First-principles data

DFT-r2SCAN gives the O-S pair (interstitial O and S off-centre on a vacant Al site) in Al (Fm-3m) (108-site cell, pair separation 3.01 Å, 2 common host neighbours, O with 4 and S with 5 Al neighbours) a displacement of S off the lattice site of 0.72 Å.
DFT-r2SCAN gives the B-S pair (interstitial B and S on Cu's site) in Cu (Fm-3m) (108-site supercell, 1.83 Å apart, sharing no host neighbours, B beside 4 Cu) a displacement of S off the lattice site of 0.74 Å.